DFT results

one N atom replacing one O atom in amorphous Ga-Zn oxide (Ga:Zn atomic ratio 2:1), O site, originally CN = 3 with r(O–Ga) = 1.82, 1.84 Å and r(O–Zn) = 1.95 Å by HISS (remark: a learned potential made the glass; not checked against measurements, and a related check on crystals missed; one site in one model) => (−/+) thermodynamic transition level below the conduction band edge 1.77 eV, (−/+) thermodynamic transition level above the valence band edge 2.47 eV